{"formula": "AuTiHfN", "sg": "Cmcm", "xc": "r²SCAN", "n(N 2p) per atom summed over filled states": 4.1, "DOS-weighted average of E − EF over occupied N 2p states [eV]": -5.50}
{"formula": "SnAg4Se4", "sg": "Cmcm", "xc": "r²SCAN+rVV10", "n(Ag 4d) per atom summed over filled states": 9.8, "DOS-weighted average of E − EF over occupied Ag 4d states [eV]": -3.79, "n(Sn 5s) per atom summed over filled states": 1.3, "DOS-weighted average of E − EF over occupied Sn 5s states [eV]": -8.46, "n(Sn 5p) per atom summed over filled states": 2.0, "n(Se 4p) per atom summed over filled states": 4.7}